Au5As3 in Amm2 | r²SCAN | formation energy: 0.07 eV atom⁻¹
Li2MnTiO4 in I-4m2 | r2SCAN+U | conduction-band effective mass: 0.95 m₀